Calculated properties

## tetragonal Na₄MgTe₂BrCl in I4mm, tetragonal
DFT (PBE) results
energy of formation: -1.14 eV per atom

## tetragonal Tl₃GeF₇ in P4/mbm, tetragonal
DFT (PBEsol) results
energy of formation: -2.12 eV per atom